First-principles data

crystal, space group, system, experiment, functional, remark, result
Au1 Cu1 Sn2 (11-20) surface, "P312, trigonal", film 7.3 angstroms in thickness, -, PBEsol, -, work function 4.26 eV
Al2 Pt1 Ta1 (010) surface, "Pmc21, orthorhombic", film 5.7 angstroms in thickness, -, PBEsol, -, density of states within about 0.2 eV of the Fermi level 1.087 states/eV per atom
Ga2 H2 Sr1, "P-3m1, trigonal", "neutral interstitial H (H_i), supercell size: 30 atoms", -, PBE, -, density of states within about 0.4 eV of the Fermi level 0.106 states/eV per atom
Al1 Cu3, "Pmmn, orthorhombic", -, -, PBEsol, -, density of states within about 0.4 eV of the Fermi level 0.309 states/eV per atom
ordered AlP0.5As0.5, "P-4m2, tetragonal", "neutral missing P atom (v_P), supercell size: 32 atoms", -, LDA, "doubtful: the moment doesn't fit the electron count, so bands are partly filled on this k-mesh", calculated widest gap near the Fermi level 0.934 eV; calculated gap between filled and empty levels 0.000 eV
As1 Ga1 In1 N1, -, "(11-20) surface slab, about 8 Å thick, orientation given in the ordered crystal's axes, with antimony in place of the outermost arsenic", -, PBE+D3(BJ), -, calculated band gap 0.42 eV
ordered Hf0.5Zr0.5O2 (010) surface, "P21/m, monoclinic", film 7.1 angstroms in thickness, -, HSE06, -, ionization potential 6.86 eV
Ge1 Si7 Sn4, "Pm, monoclinic", "neutral missing Sn atom (v_Sn) (site 3 of 4), 24-atom simulation cell, with respect to the elemental phases", -, AM05, doubtful: it includes the strain energy of another functional's geometry, formation energy 2.39 eV
In1 N4 Sc1 Y2, "R3m, rhombohedral", -, -, PBEsol, -, volume 13.0 Å³/atom
Ga1 In1 S1 Se1, "P3m1, trigonal", -, -, PBE+D3(BJ), -, volume 25.2 Å³/atom
VCo2Sn, Fm-3m, "(110) surface, 4.3 Å film", -, r2SCAN, doubtful, magnetic moment 0.19 μB/atom
In6 S3 Se2 Te1, "Cm, monoclinic", -, -, PBE+D3(BJ), -, bulk modulus 27 GPa
Ba1 O4 Sr1 Ti1 (100) surface, "I4mm, tetragonal", film 9.8 angstroms in thickness, -, PBE, -, calculated smallest direct gap 2.028 eV
Bi2 Ca1 (001) surface, "Cmcm, orthorhombic", film 11.3 angstroms in thickness, -, LDA, doubtful: it includes the strain energy of another functional's geometry, surface energy 0.72 J/m2
C3 Nb4 Ta2, "P-3m1, trigonal", "Mn at the Ta position (Mn_Ta), with 25% manganese", -, PBE, -, lattice constant a 3.118 Å; lattice constant c 14.68 Å; mean distance from the doped site to its 3 nearest neighbours 2.001 Å; change in volume per atom -2.583 %
wurtzite InSb (10-10) surface, "P63mc, hexagonal", film 8.0 angstroms in thickness, InSb (F-43m): ionisation energy = 4.8 eV (photoemission threshold), LDA, -, ionization potential 4.78 eV
As1 In3 P1 Sb1 (100) surface, "Imm2, orthorhombic", film 8.7 angstroms in thickness, -, r2SCAN, -, ionization potential 4.90 eV
ordered Ga0.5Sc0.5N, "P-4m2, tetragonal", "neutral missing N atom (v_N), supercell size: 32 atoms", -, HSEsol, doubtful, net spin moment of the cell 1 μB
Mo2 Nb1 S8 W1, "Pmm2, orthorhombic", -, -, PBE+D3(BJ), doubtful, density of states within about 0.4 eV of the Fermi level 0.241 states/eV per atom
B3N2P, P3m1, "Ge substituting for P, 1 in 4", -, r2SCAN, -, density of states within about 0.4 eV of the Fermi level 0.061 states/eV per atom
Li1 N6 Na1 Si4, "Cm, monoclinic", -, -, PBEsol, -, density 3.066 g/cm³; mean distance to the nearest neighbour 1.796 Å; lattice constant a 5.412 Å; lattice constant b 9.380 Å; lattice constant c 4.830 Å; β of the conventional cell 90.11 °
Au2 Ga3 Tl1, "Fmm2, orthorhombic", -, -, PBE, -, volume 20.7 Å³/atom
Al7 As1 P6, "Cm, monoclinic", "neutral missing Al atom (v_Al) (site 3 of 7), supercell size: 42 atoms", -, WC, doubtful, net spin moment of the cell 0.500 μB; largest spin moment on one atom 0.056 μB
Li2ZnCl4, I41/amd, "Te substituting for Cl, 1 in 16", -, PBEsol, -, calculated gap between filled and empty levels 0.000 eV
H2 Li1 O2 P1, "C2/m, monoclinic", "atomically thin sheet, 2L", -, PBE+D3(BJ), -, ionization potential 6.26 eV
C1 V1 W1 (100) surface, "Pmn21, orthorhombic", film 7.4 angstroms in thickness, -, PET-OMAD-S (machine-learned potential), -, surface energy 3.64 J/m2
Al1 Ga1 P1 Sb1 (11-20) surface, "R3m, rhombohedral", film 8.2 angstroms in thickness, -, PBE, -, electron affinity 4.13 eV
In3GaTe2SeS, -, sheet, -, r2SCAN, -, ionization potential 5.92 eV
MgSe2, P63/mmc, -, -, r2SCAN, -, lattice constant a 4.167 Å; lattice constant c 9.858 Å
ordered AlP0.75Sb0.25, "R3m, rhombohedral", "Fe at the Al position (Fe_Al) (site 4 of 4), 1 out of 16", -, PBEsol, -, substitution energy 1.99 eV
Cd1 Hf1 (110) surface, "P4/nmm, tetragonal", film 8.6 angstroms in thickness, -, PBEsol, -, work function 3.82 eV
Ti3Pt2Pd3Si8, Pm, -, -, optB86b-vdW, -, density of states within about 0.4 eV of the Fermi level 0.472 states/eV per atom